First-principles data

Q: What does rev-vdW-DF2 give for 6-layer WSe2 in AbA BcB CaC BcB CaC BcB stacking (stacking written from the bottom layer up, anion sites capitalized) (remark: not checked against measurements)?
A: The electrostatic potential offset of layer 2 relative to layer 1 (averaged over each layer's atoms, layers labelled from the bottom) is -42.8 mV, the electrostatic potential offset of layer 3 relative to layer 2 (averaged over each layer's atoms, layers labelled from the bottom) is -51.6 mV, the electrostatic potential offset of layer 4 relative to layer 3 (averaged over each layer's atoms, layers labelled from the bottom) is 50.3 mV, the electrostatic potential offset of layer 5 relative to layer 4 (averaged over each layer's atoms, layers labelled from the bottom) is -50.5 mV and the electrostatic potential offset of layer 6 relative to layer 5 (averaged over each layer's atoms, layers labelled from the bottom) is 41.0 mV.